Calculated properties

HSE06 predicts that Y_Sn in Cu3Sn (space group No. 194) (1 of 6 replaced) has a D(E) averaged from about 0.4 eV below to about 0.4 eV above EF of 0.238 states/eV per atom.
mBEEF predicts that the (10-10) surface of Fe7GaAl4 (space group No. 164) (slab thickness = 7.0 Å) (remark: doubtful: it includes the strain energy of another functional's geometry) has a surface energy σ of 2.12 J/m2.
r²SCAN+SOC gives the (010) surface of Ta3W2Mo (space group No. 65) (slab thickness = 6.8 Å) a surface energy σ of 3.09 J/m2.
r²SCAN+D3(BJ) predicts that Ti5Rh4Pd (space group P4/mmm) has a mean atomic volume of 14.6 Å3/atom.
r²SCAN predicts that W_Si in ilmenite-type ZnSiO3 (space group No. 148) (1 of 8 replaced) has a ΔE_sub of 4.80 eV.
PBEsol gives Ti substituting for Al in chalcopyrite AgAlS2 (space group I-42d) (1 in 8) a total spin moment per cell of 0.999 μB and a largest single-site spin moment (m_max) of 0.787 μB.
r²SCAN gives S_O (next to 2 Si) in K2NiF4-type Ca2SiO4 (space group No. 139) (1 of 20 replaced) a calculated widest band gap in the vicinity of the Fermi level of 4.279 eV and a calculated highest occupied to lowest unoccupied eigenvalue gap of 4.279 eV.
DD-r²SCANH predicts that a neutral As interstitial in Al4PAs3 (space group Pm) (32-atom cell) (remark: doubtful: a hybrid seldom loses a moment, so this one has probably kept a false state from its start) has a calculated widest band gap in the vicinity of the Fermi level of 1.392 eV, a calculated highest occupied to lowest unoccupied eigenvalue gap of 0.000 eV, a total spin moment per cell of 0.000 μB and a largest single-site spin moment (m_max) of 0.000 μB.
HSE06 gives the (001) surface of MnNi2 (space group No. 141) (slab thickness = 21.5 Å) (remark: doubtful: it includes the strain energy of another functional's geometry) a surface energy σ of 1.32 J/m2.
HSE06 gives neutral Se_Ca in CaLa3Se4 (space group No. 221) (vs. pure elements, 32 atoms/cell) (remark: doubtful: it includes the strain energy of another functional's geometry) a formation enthalpy of 0.56 eV.
PET-OMat-S (machine-learned potential) predicts that Ta2IrAl3 (space group No. 194) has a G_Hill of 92.23 GPa, a Young's modulus E in the Hill approximation of 235.3 GPa, an elastic stiffness constant C11 of 281.8 GPa, an elastic stiffness constant C12 of 96.02 GPa, an elastic stiffness constant C13 of 131.1 GPa and an elastic stiffness constant C33 of 298.9 GPa.
WC predicts that W_Mn in B2 NiMn (12.5% W doping) has a D(E) averaged from about 0.4 eV below to about 0.4 eV above EF of 0.992 states/eV per atom, a DOS spin polarization near EF of -33.37 %, a total spin moment per cell of 29.37 μB and a largest single-site spin moment (m_max) of 3.498 μB.